Simulation summary

* SrLaAsS [R3m], neutral V_La defect, supercell of 28 atoms: DFT (PBEsol) total spin magnetic moment of the cell 1 μ_B, largest on-site spin moment 0.096 μ_B